Calculated properties

monoanion [Ba(C6H5O7)(H2O)5]⁻ in water solution, distorted dodecahedral, singlet, ligand bound by 1 alcohol OH and 2 carboxyl O, protonated at coordinated alcohol O; ligand, in any protonation state: citrate by B3LYP-D4/C-PCM with no outer waters → minimum Ba–O_carboxyl bond distance 2.747 Å, Ba–O(ligand carboxyl) bond length (max.) 2.799 Å, Ba–ligand alcohol OH bond length 2.760 Å, length of the shortest Ba–OH₂ bond 2.800 Å, maximum Ba–O(water) bond length 2.850 Å